Calculated properties

| crystal | symmetry | case | theory | remark | result |
|---|---|---|---|---|---|
| release of N,N'-dimethylacetamidinate from adsorbed Al(Me-amd)Cl2 as Me-amd*, leaving AlCl2*, on Al/Co-terminated CoAl(110) | - | Me-amd: N,N'-dimethylacetamidinate | r2SCAN+rVV10//rev-vdW-DF2 | this method puts whole depositions too far uphill; the slab's lower magnetic state isn't used | reaction energy relative to isolated adsorbed species, without coadsorbate interactions 0.05 eV |
| polar orthorhombic (Pca21) HfO2 with Si on 6.25% of the cation sites | - | (111) film at 0% biaxial strain, one quasi-random Hf30Si2O64 cell, uniform polarization reversal through the tetragonal structure | GGA-PBEsol | the same calculation in r2SCAN+rVV10 missed its lab check; the tetragonal structure is distorted; real films switch at far lower fields | E_c (intrinsic, max. path slope, forward) 11.7 MV/cm; E_c,int from the path's maximum slope, backward direction 9.7 MV/cm |
| a-InGaZnO4 | - | Ga atom (bonded to 4 O; 3.42 Å from the defect) at an O vacancy holding one H (charge +1; as H on metal; the missing O was bonded to 2 In and 1 Zn; nearest metals In at 2.1 Å, In at 2.1 Å, Zn at 2.3 Å, Ga at 2.9 Å and Zn at 3.1 Å) | r²SCAN | such values missed their lab check; a learned potential made the glass; the structure isn't a minimum in HSE06 | ⁷¹Ga QCC (C_Q) -19.6 MHz; quadrupole asymmetry parameter η 0.74 |
| Al vacancy on Al-terminated D023 Al3Zr(112) | - | ideal cut, lowest-energy termination | PBEsol + transition-state theory with r2SCAN vibrations | the same calculation in r2SCAN missed its lab check on pure metals' adatoms | log10 D of the defect itself, not weighted by its concentration, in cm²/s at 300 °C along [-110] -8.1; decimal logarithm of the thickness-weighted surface mass diffusivity δD in cm³/s at 100 °C, [-110] direction, in the stoichiometric crystal -36.1; decimal logarithm of the thickness-weighted surface mass diffusivity δD in cm³/s at 300 °C, [-110] direction, in the stoichiometric crystal -26.8; decimal logarithm of the thickness-weighted surface mass diffusivity δD in cm³/s at 400 °C, [-110] direction, in the stoichiometric crystal -24.2 |
| gaseous dimethyl ether (Me2O) | - | C atom (bonded to 3 H and O; one of 2 alike), isolated molecule | r2SCAN ΔSCF on r2SCAN+rVV10 geometries | - | C 1s binding energy (referenced to the vacuum level, calibrated to one measured line) 292.24 eV; ΔE_B(C 1s) relative to C bound to 4 H in CH4(g) 1.40 eV; C 1s initial-state shift vs. C bound to 4 H in CH4(g) 1.67 eV; screening term in ΔE_B(C 1s) relative to C bound to 4 H in CH4(g) -0.27 eV |
| cyclo-C(CH2CH3)CH2CH2CH2CH adsorbed on Ir(211) | - | - | optB88-vdW//rev-vdW-DF2 | the same calculation in rev-vdW-DF2 missed its lab check | binding energy to the surface (negative if bound) -2.32 eV; formation energy referenced to gas-phase CH4 and H2 3.56 eV |
| vacancy of B in free-standing monolayer h-BN | - | - | rev-vdW-DF2 | not checked against measurements | formation energy of the neutral defect relative to α-B 10.03 eV; formation energy at q = 0 under boron-rich conditions 10.03 eV; formation energy at q = 0 under nitrogen-rich conditions 7.48 eV |
| gas-phase reaction CuCl → Cu + Cl | - | - | ωB97M(2)//PBE0-D3(BJ) | - | bond dissociation energy at 298 K (as an enthalpy) 366.8 kJ mol⁻¹ |
| otherwise clean Si(001)-2×1, with one Ge atom just under the site | - | reaction BH2* → BH* + H* (decomposition of an adsorbed fragment; the group's H moves to a surface Si atom that is three or more bonds from its site, and its B atom bonds to a surface Si atom that is two bonds from its site) at the two atoms of one dimer (Si-BH2 and Si-H), 2.36 nm² cell | transition-state theory on r2SCAN+rVV10 | this method missed its lab check on barriers; a spin crossing wasn't calculated; a structure isn't fully relaxed; the path was followed in a higher electronic state; the surface rearranged as it relaxed | base-10 logarithm of the barrier-crossing rate constant in s⁻¹ at 400 °C -0.5; base-10 logarithm of the barrier-crossing rate constant in s⁻¹ at 600 °C 2.7; base-10 logarithm of the barrier-crossing rate constant in s⁻¹ at 800 °C 4.8; base-10 logarithm of the barrier-crossing rate constant in s⁻¹ at 1000 °C 6.2 |
| the gas-phase dissociative ionization e⁻ + Zn(SH) → Zn + SH⁺ + 2 e⁻ | - | - | CCSD(T)//ωB97X-D3(BJ) | not checked against measurements | thermochemical threshold E_th(0 K) 11.56 eV |
| gas-phase reaction TiCp2Me2 + HF → TiCpMe2F + CpH | - | - | PBE0-D3(BJ) | not checked against measurements | ΔrH(298 K) -39.4 kJ mol⁻¹; ΔS_rxn at 298 K and 1 bar 64 J/(mol K) |
| rutile MgF2 | - | Y substituting for Mg, with the pure elements as reservoirs | rev-vdW-DF2 with HSE06 band edges | not checked against measurements | defect formation energy at mid-gap -1.56 eV; defect charge state q (E_F at midgap) 1 e |
| yttrium aluminum nitride (YAl3N4) | Cm | Na substituting for Y, an ordered alloy | r²SCAN | this charge state isn't settled | distance between Na and its nearest neighbor N in the +2 charge state 2.09 Å; Na dopant offset from the lattice site at q = +2 0.48 Å; distance between Na and its nearest neighbor N in the +1 charge state 2.09 Å; Na dopant offset from the lattice site at q = +1 0.51 Å |
| amorphous indium zinc oxide with an atomic In:Zn ratio of 5:1 | - | In atom (bonded to 6 O at 2.07 to 2.58 Å), defect-free, quenched sample 2 | HSE06 on r2SCAN geometries | such values missed their lab check, which had only other elements; a learned potential made the glass | ¹¹⁵In quadrupolar coupling constant C_Q 305 MHz |
| Si DB with Si_2O backbonding near the HfSiO4/Si(001) interface | - | 0.6 Å into the Si from interface 2, the lower (001) face of Si against HfSiO4, total charge +1, reaction: Si-H + H in a bond of the channel → bare Si + H2 | HISS + transition-state theory with a kT/h prefactor | one path at one site in one model; the same calculation in HSE06 missed its lab check | lg(k_f/s⁻¹), ZPE-corrected, at 125 °C -10.7; lg(k_f/s⁻¹), ZPE-corrected, at 400 °C -0.8; log10(k_rev/s⁻¹) with zero-point energy correction at 125 °C 0.9; log10(k_rev/s⁻¹) with zero-point energy correction at 400 °C 6.0 |
| nitrogen substituting for oxygen in amorphous In2O3 | - | at an O site originally bonded to In at 2.17 Å, In at 2.18 Å, In at 2.29 Å, In at 2.37 Å | HISS | a learned potential made the glass; not checked against measurements, and a related check on crystals missed; one site in one model | charge-state transition level (+/-) under the CBM 0.22 eV; charge-state transition level (+/-) referenced to the VBM 2.67 eV |
| aluminum arsenide (AlAs) | - | interstitial B atom, in the growth that favours it most, with chemical potentials relative to the elements of -0.05 eV for B | r2SCAN with HSE06 band edges | a lower state may be missing; the guest may have taken a host atom's site; an unsure finite-size correction; not checked against measurements | charge-state +3 formation energy (E_F at the VB maximum) 2.51 eV |
| reaction Ta(NH)* → Ta* + NH* on N-terminated ε-TaN(10-11) | - | - | r2SCAN+rVV10//rev-vdW-DF2 | the same calculation in rev-vdW-DF2 missed its lab check; the saddle has no imaginary mode on a rigid slab; the barrier may be far too high, as the path may not begin at the reactant's lowest pose | activation energy from the adsorbed reactant 1.18 eV |
| wurtzite-type GaN with magnesium substituted on 16.7% and zirconium on 16.7% of the cation sites | - | stress-free, one quasi-random Ga32Mg8Zr8N48 cell, single domain | GGA-PBEsol | not checked against measurements | piezoelectric coefficient e33 1.79 C/m²; piezoelectric coefficient e31 -0.51 C/m²; piezoelectric coefficient e15 -0.29 C/m²; effective e31 of a clamped film -1.35 C/m² |
| an extra Al atom in amorphous Ta3N5 | - | charge +3, Fermi level at mid-gap, mean over cells' lowest sites | HSE06 on r2SCAN geometries | not checked against measurements; a learned potential made the glass | solution energy relative to a free aluminum atom -7.57 eV |
| the gas-phase dissociative ionization e⁻ + TaOCl3 → TaCl3⁺ + O + 2 e⁻ | - | - | ωB97M-V//ωB97X-D3(BJ) | not checked against measurements | thermochemical threshold E_th(0 K) 15.60 eV |
| sublimation 1/2 Zn2(C8H18NO)2(Et)2(s) → ZnC10H23NO(g) (C8H18NO has SMILES CC(CN(C)C)C(C)(C)[O-]) | - | molecular crystal, space group P21/c, 2 formula units per primitive cell | PBE0-D4//rev-vdW-DF2 | the same calculation in rev-vdW-DF2 missed its lab check on differences between like compounds | vibrationless sublimation energy Δ_subE at 0 K 144.8 kJ mol⁻¹; ΔH_subl at T = 298 K 140.9 kJ mol⁻¹ |
| the aqueous cleavage of the Ge-F bond of Ge(OH)3-F by acid hydrolysis with H3O⁺ | - | 3 further explicit waters, etchant at 1 mol/L, associative path | ωB97M-V/C-PCM//B3LYP-D4 | this method missed its lab check; probably too high, as the hydronium must stay beside the bond | complexation free energy at 25 °C (reactant complex minus separated reactants) 35.2 kJ mol⁻¹; ΔG‡(TS1) vs. separated reactants (Ge–O formation, 25 °C) 38.5 kJ mol⁻¹; free energy of the adduct intermediate relative to the isolated reactants at 25 °C 40.5 kJ mol⁻¹; ΔG(TS2, Ge–F cleavage + 2 H transfers) vs. separated reactants at 25 °C 72.1 kJ mol⁻¹; Gibbs free energy change from the separated reactants to the product complex at 25 °C 50.5 kJ mol⁻¹ |
| monoclinic (P21/c) ZrO2 | - | clamped to the polar phase's (111) plane at 0% biaxial strain, in its own lowest orientation | LDA | not checked against measurements; the monoclinic phase is strongly distorted | calculated band-gap energy 4.21 eV |
| one O atom on free-standing monovacancy (V_C) graphene | - | at the transition state for passing through | r2SCAN+rVV10 | the top is no saddle, but the path's highest minimum | net spin moment 0.00 μB |
| bare W(110) versus amorphous SiO2 with 4.1 OH per nm² | - | initial uptake of WCl5 after the inhibitor acetylacetone (enol) (100 Pa; a layer with a one-molecule gap in each cell wherever it stays), precursor at 10 Pa | transition-state theory on optB88-vdW//r2SCAN+rVV10 (no better than guessing on published processes) | r2SCAN+rVV10 missed its lab check on sticking probabilities; first steps on ideal surfaces, not a film's selectivity; one patch of a glass that a learned potential made; the slab has a lower form; this approach missed its lab check on selectivity; uptake on W(110) may be too high | log10 uptake rate on W(110) minus log10 uptake rate on SiO2 at 250 °C 0.1; log10 uptake rate on W(110) minus log10 uptake rate on SiO2 at 400 °C 0.7; log10 uptake rate on W(110) minus log10 uptake rate on SiO2 at 550 °C 1.2 |
| reaction in which H2O2 in water oxidizes the germanium–silicon bond of the SiGe model cluster GeH(GeH3)2-SiH3 | - | 3 further explicit waters, etchant at 1 mol/L, multistep oxidation | PBE0-D3(BJ)/SMD//B3LYP-D4 | this method missed its lab check | complexation free energy at 25 °C (reactant complex minus separated reactants) 27.2 kJ mol⁻¹; free energy of activation from the separated reactants to the first transition state at 25 °C (Si–O bond formation with 2 hydrogen transfers) 98.1 kJ mol⁻¹; Gibbs free energy of the intermediate (bond intact) relative to the separated reactants at 25 °C 93.1 kJ mol⁻¹; Gibbs energy of the second transition state relative to the separated reactants (Ge-O forms, Ge-Si breaks, O-O breaks and 2 H transfers, 25 °C) 114.6 kJ/mol; Gibbs free energy change from the separated reactants to the product complex at 25 °C -374.4 kJ mol⁻¹ |
| HCO* dissociation to CO* and H* on the Mo/N termination of β-Mo2N(001) | - | - | rev-vdW-DF2 | not checked against measurements | reaction energy relative to isolated adsorbed species, without coadsorbate interactions -0.16 eV |
| HF* on Cu(111) | - | - | RPBE//rev-vdW-DF2 | the same calculation in rev-vdW-DF2 missed its lab check | binding energy to the surface (negative if bound) -0.02 eV |
| epitaxial Nb strained to the in-plane lattice of Pt(110) | - | 2 monolayers | r2SCAN+rVV10 | the program warned about an electronic state; the slab's magnetism may be an artefact | vacuum level relative to the Fermi level 3.85 eV; shortest bond from the contact layer to a substrate Pt atom 2.71 Å; Bader atomic charge averaged over the first layer 0.82 e; absolute value of the Hirshfeld-projected spin moment per atom, top layer 0.33 μB; E_d − E_F of the surface layer 0.76 eV |
| splitting of a free BFBr molecule into neutral BBr and F fragments | - | - | CCSD(T)//ωB97X-D3(BJ) | not checked against measurements | bond dissociation energy at 0 K 5.35 eV |
| wurtzite-type AlN with strontium substituted on 12.5% and zirconium on 12.5% of the cation sites | - | stress-free, one quasi-random Al36Sr6Zr6N48 cell | r2SCAN+rVV10 | - | effective CN of Al 3.9; mean bond distance of Al to its bonded neighbours 1.910 Å; effective CN of Zr 4.0; mean bond distance of Zr to its bonded neighbours 2.076 Å; effective CN of Sr 4.1; mean bond distance of Sr to its bonded neighbours 2.397 Å |